DFT results

crystal & symmetry & case & method & remark & surface energy [J/m2] \\
\hline
Pb2SeTe & I41/amd, No. 141 & (100)-oriented surface, 15.7 Å film & SCAN+rVV10 & doubtful: it includes the strain energy of another functional's geometry & 0.25 \\
Hf2Ni2Ga & P4/mbm, No. 127 & (101)-oriented surface, 11.8 Å film & DFT (r2SCAN) & - & 2.15 \\
Pt4AuCu & P4/mmm, No. 123 & (110)-oriented surface, 7.8 Å film & AM05 & doubtful: it includes the strain energy of another functional's geometry & 2.15 \\
In5As3Sb2 & C2/m & (100) surface, 9.3 Å film & hybrid DFT (HSE06) & doubtful: it includes the strain energy of another functional's geometry & 0.41 \\
Pb3SeTe2 & P4/nmm, No. 129 & (001)-oriented surface, 18.8 Å film & SCAN+rVV10 & doubtful: it includes the strain energy of another functional's geometry & 0.30 \\
In6Ga2Bi & C2/m, No. 12 & (110)-oriented surface, 8.5 Å film & DFT (PBEsol) & - & 0.42 \\
Ru5Ni3 & P3m1, No. 156 & (11-20)-oriented surface, 4.0 Å film & SevenNet-l3i5 (machine-learned potential) & - & 2.35 \\
Rb2PdF6 & Fm-3m, No. 225 & (111)-oriented surface, 19.8 Å film & DFT (PBEsol) & - & 0.10 \\
Pt4PdNi5 & P4/mmm, No. 123 & (101)-oriented surface, 10.6 Å film & DFT (r2SCAN) & doubtful: the cells may differ in a second way, such as a distortion that only some of them made, so their differences needn't come from the stated change & 2.06 \\
K2HgSeTe & P21/m, No. 11 & (100)-oriented surface, 15.9 Å film & MACE-MPA-0 (machine-learned potential) & - & 0.08 \\
KRhSe2 & P-3m1, No. 164 & (10-10)-oriented surface, 9.9 Å film & DFT (PBEsol) & - & 0.55 \\
LaPtPdIn & P63mc, No. 186 & (10-10)-oriented surface, 12.0 Å film & r2SCAN+SOC & - & 1.40 \\
YBiO4 & C2/c, No. 15 & (010)-oriented surface, 11.0 Å film & MACE-MPA-0+D3(BJ) (machine-learned potential) & - & 1.44 \\
PtPd4Bi & C2/m & (100) surface, 9.3 Å film & PET-MAD-S 1.6 (machine-learned potential) & - & 1.15 \\
Y2SbTe & P4/mmm & (110) surface, 18.3 Å film & HISS+SOC & doubtful: it includes the strain energy of another functional's geometry & 0.49 \\
LiO3 & Imm2 & (010) surface, 7.5 Å film & HISS & doubtful: it includes the strain energy of another functional's geometry & 0.45 \\